First-principles data

diamond cubic Si (Fd-3m), Ti on Si's site, charge 0 by r2SCAN meta-GGA (remark: such values missed their lab check; one k-point can split like atoms by about 0.3 eV; the frozen core may make Si's shifts 10 to 20% too large) -> initial-state Si 2p core-level shift (CLS) in binding energy vs. pristine bulk, mean over 4 atoms 2.5 Å from the defect centre -0.58 eV, initial-state Si 2p core-level shift (CLS) in binding energy vs. pristine bulk, mean over 11 atoms 3.9 Å from the defect centre 0.04 eV